Compound; Space group; System; Method; Remark; Result
EtI adsorbed on bare θ-TaN(0001), ending in Ta; -; coverage 1.12 per nm², intact; vdW-DF2; "the same calculation in r2SCAN+rVV10 missed its lab check; the surface is metastable, as it has a lower form; at best metastable, as a reacted form is lower in r2SCAN+rVV10"; E_ads (negative for stable adsorption) -1.13 eV
polar o-HfO₂ with 3.12% of the cations replaced by Ni and 1.56% of the O sites left vacant as compensation; -; no applied stress, Hf₃₁NiO₆₃ quasirandom supercell (one configuration), homogeneous reversal via polar-spacer layer interchange; PBEsol; "not checked against measurements; another path to the same state is lower"; energy barrier for polarization reversal 96.8 meV per formula unit
Zr4Al3; P6/mmm; Zr vacancy, the 2e Zr site; RPBE + dilute-defect thermodynamics; not checked against measurements; low-T effective defect formation energy, E_f^eff, for the on-stoichiometry crystal 2.04 eV
BCl₃/β-Si₃N₄(0001) adsorption system, bare surface; -; coverage 0.67 per nm², reacted: split into BCl2 (on N and Si) and Cl (on Si), 1 B-Cl bond opened; rev-vdW-DF2//r2SCAN+rVV10; "not checked against measurements; the surface is metastable, as it has a lower form; other products may be lower"; reactive chemisorption energy, gas-phase reference (negative = exothermic) -4.03 eV
hafnium-doped wurtzite Al₀.₆₇Sc₀.₃₃N (6.25% of the cation sites) with 2.08% compensating cation vacancies; -; relaxed lattice parameters and positions (zero stress), one Al₂₈Sc₁₆Hf₃N₄₈ SQS, no configurational averaging; PBEsol; the same calculation in r2SCAN+rVV10 missed its lab check; kt^2 28.0 %
amorphous HfO₂ surface with an OH density of 6.7 nm⁻²; -; "reaction [C4H11O3P]* + Ru(tmm)(CO)3 → [C4H11O3P]Ru(tmm)(CO)2* + CO (Ru(tmm)(CO)3 = tricarbonyl(trimethylenemethane)ruthenium) at a full inhibitor layer of butylphosphonic acid (bound by BuPO3H2 + OH* → PC4H10O3* + H2O; 3.3 per nm²), 1.19 nm² periodic slab, gas held at 10 Pa"; transition-state theory on r2SCAN+rVV10; "not checked against measurements; one patch of a glass that a learned potential made; with estimated vibrations"; "lg(r_net / s⁻¹) per site, competing pathways excluded, T = 150 °C -21.9; lg(r_net / s⁻¹) per site, competing pathways excluded, T = 250 °C -17.8; lg(r_net / s⁻¹) per site, competing pathways excluded, T = 350 °C -15.0"
cleavage of adsorbed SiCl₃N(C(CH₃)(NCH₃))(CH₃) into surface-bound N,N'-dimethylacetamidinate and SiCl₃ on the nickel-terminated (100) face of delta-Ni₂Si (axes chosen so that b < a < c); -; Me-amd: N,N'-dimethylacetamidinate; RPBE//rev-vdW-DF2; "not checked against measurements; a lower, chelated state may have been missed"; energy change of the surface reaction, each species adsorbed on its own -1.05 eV
bixbyite In₂O₃; Ia-3; N–H complex (N_O–Hᵢ), charge +1, spin 1/2, about C1 symmetry, nucleus: O with 4 In at 2.15 to 2.23 Å, 2.82 Å from the atom with the most spin; r2SCAN on HSE06 geometries; this charge is never the stable one; "¹⁷O quadrupole coupling constant 0.90 MHz; Voronoi spin population of the atom 0.051 electrons"
TlCu₄S₃; P4/mmm; r2SCAN-relaxed structure; PBEsol + Boltzmann transport with a constant mean free path; "the same calculation in r2SCAN missed its lab check; so anisotropic that a polycrystal's value can lie far from the mean"; "apparent carrier concentration from the magnitude of the mean Hall coefficient at 295 K 0.952 ×10²² cm⁻³; μ_Hall/ℓ (T = 295 K, MFP ℓ in nm) 2.36 cm²/(V s)"
Sn in place of one Ru atom 4.3 Å below the Al-terminated RuAl(100) surface; -; -; rev-vdW-DF2; -; "Sn height above the topmost atoms of the clean surface -4.26 angstrom; Sn off-centering distance 0.04 angstrom; shortest d(Sn–Al) 2.78 angstrom; shortest d(Sn–Ru) 2.90 angstrom; Sn Bader charge -0.43 e; maximum relaxation distance of any host atom 0.24 angstrom"
SiCl₄/amorphous SiO₂ adsorption system, dried surface with strained, exposed silicon and 1.4 free OH per nm²; -; adsorbed without dissociation, 0.69/nm²; r2SCAN+rVV10; "one small patch, and a learned potential made the glass; the surface is metastable, as it has a lower form; at best metastable, as a reacted form is lower in r2SCAN+rVV10"; "slab deformation energy 0.03 eV; adsorbate distortion energy 0.01 eV; interaction energy between the distorted adsorbate and distorted surface -0.60 eV; dispersion component of the adsorption energy from the nonlocal correlation functional -0.41 eV; zero-point energy change upon adsorption (ΔZPE) 0.02 eV; highest adsorbate harmonic frequency 623 1/cm"
amorphous InGaZnO4 (cooled at 3 K/ps); -; "O atom (bonded to 1 In and 3 Zn; 3.65 Å from the defect) at interstitial H (charge +1; as a hydroxyl; nearest metals Ga at 2.5 Å, Zn at 2.7 Å, Zn at 2.7 Å, In at 2.8 Å and Zn at 2.8 Å)"; HSE06 on r2SCAN geometries; "such values missed their lab check; a learned potential made the glass"; ¹⁷O quadrupolar coupling constant C_Q -1.85 MHz
wurtzite Ga₀.₉₁₇Y₀.₀₈₃N, 180° domain wall, (10-10) wall plane; -; zigzag IDB* wall, 1 random configuration, cell size 216 sites; r2SCAN+rVV10; -; "mean Ga bond length in the bulk-like region of a domain 1.954 angstrom; mean Y bond length in the bulk-like region of a domain 2.195 angstrom; mean bond distance around Ga atoms at the domain wall 1.949 angstrom; mean bond distance around Y atoms at the domain wall 2.205 angstrom"
α-quartz GeO₂; P3₁21; H interstitial, charge 0, spin 1/2, about C1 symmetry, nucleus: O with 2 Ge at 1.73 to 1.79 Å, 1.79 Å from the atom with the most spin; PBEsol on HSE06 geometries; this charge is never the stable one; "isotropic ¹⁷O HFCC -117 MHz; ¹⁷O anisotropic hfi parameter (A∥ − a)/2 -5.84 MHz; ¹⁷O quadrupole coupling constant -8.03 MHz; Voronoi spin population of the atom 0.051 electrons"
amorphous In-Ga oxide (In:Ga = 2:1); -; "O atom (bonded to 4 In; 3.88 Å from the defect) at interstitial H (charge -1; as a hydroxyl; nearest metals In at 2.5 Å, Ga at 2.5 Å, In at 2.6 Å, In at 2.6 Å and In at 2.9 Å)"; r²SCAN; "not checked against measurements; a learned potential made the glass; it may ionize in a larger cell; metals trap two of the electrons, and in HSE06 such forms are almost never as stable as charge +1; includes a lasting rearrangement of the glass; without the cell's charged background, about 0.2 eV higher per unit of positive charge; with the core hole its sign may differ"; "initial-state O 1s core-level binding energy shift relative to the O average in the defect-free film 0.03 eV; initial-state oxygen 1s core-electron binding energy minus that of the same atom without the defect -0.07 eV"
InN; -; H interstitial, net charge +1 e; r2SCAN + T-matrix; "not checked against measurements; the defect's scattering is probably a little low; a weak resonance can come from the cell's size; rough, as an atom is too loosely held to be harmonic"; phonon frequency at the scattering resonance 2.2 THz